{"formula": "Ba6S5", "sg": "C2/m", "xc": "r²SCAN", "mean interatomic distance between barium and its 5 nearest neighbouring atoms [Å]": 3.206}